Computed values

1. asymmetric 27.8° grain boundary (2 -8 7)/(-10 4 1) (Σ13) in fluorite AuAl2: r²SCAN (remark: not checked against measurements; may depend on the cell's size) EGB 0.99 J m⁻²